[r2SCAN on an unrelaxed geometry taken from a crystal] gaseous Re(Me)4O, from the crystal with space group C2/c, 2 formula units per primitive cell: relative energy of S = 3/2, referenced to S = 1/2 = 421 kJ mol⁻¹